Calculated properties

monoclinic HfTiCo3GeSi3 in Pm, +2.25% [010]/[001] shear strain by GGA-PBEsol → electronic density of states near the Fermi level (within about 0.2 eV) 0.626 states/eV per atom, E_strain 1.513 meV atom⁻¹, shearing stress (τ) 1.613 GPa
monoclinic PtCu3Al6 in Pm, under uniaxial strain of -1% in the [001] direction by GGA-PBEsol → electronic density of states near the Fermi level (within about 0.2 eV) 0.262 states/eV per atom, E_strain 0.767 meV atom⁻¹, uniaxial normal stress (compression negative) -1.626 GPa
tetragonal Ca2TaPbO6 in P4/mmm, under an applied pressure of 2.5 GPa by r2SCAN+rVV10 → electronic density of states near the Fermi level (within about 0.2 eV) 0.051 states/eV per atom
layered LiNiO2 by revPBE → electronic density of states near the Fermi level (within about 0.2 eV) 0.597 states/eV per atom, mean magnitude of the group velocity on the Fermi surface 1.615 10⁵ m/s, spin polarisation in the vicinity of the Fermi level 100 %, maximum local spin moment 0.793 μB
hcp Nb in P63/mmc by LDA → electronic density of states near the Fermi level (within about 0.2 eV) 1.299 states/eV per atom, mean magnitude of the group velocity on the Fermi surface 5.232 10⁵ m/s
rhombohedral GeGa2Te4 in R-3m by rev-vdW-DF2 → electronic density of states near the Fermi level (within about 0.2 eV) 0.398 states/eV per atom
monoclinic ordered PdGe0.5Si0.5 in P21/m, +1.5% [001]/[100] shear strain by GGA-PBE → electronic density of states near the Fermi level (within about 0.2 eV) 0.295 states/eV per atom
cubic Cu2PdSn in F-43m, at the lattice parameters of Cu2NiSn by r²SCAN → electronic density of states near the Fermi level (within about 0.2 eV) 0.271 states/eV per atom, mean magnitude of the group velocity on the Fermi surface 11.90 10⁵ m/s
cubic LuCu2Li in Fm-3m by PBE+D3(BJ) → electronic density of states near the Fermi level (within about 0.2 eV) 0.675 states/eV per atom, mean magnitude of the group velocity on the Fermi surface 5.432 10⁵ m/s
orthorhombic HfSi2 in Immm by GGA-PBEsol → electronic density of states near the Fermi level (within about 0.2 eV) 0.558 states/eV per atom, mean magnitude of the group velocity on the Fermi surface 5.795 10⁵ m/s
rhombohedral Ni3Pb2 in R-3m by GGA-PBEsol → electronic density of states near the Fermi level (within about 0.2 eV) 0.713 states/eV per atom
rhombohedral AuAgZn6 in R-3m, under an applied pressure of 7.5 GPa by PBEsol+D3(BJ) → electronic density of states near the Fermi level (within about 0.2 eV) 0.189 states/eV per atom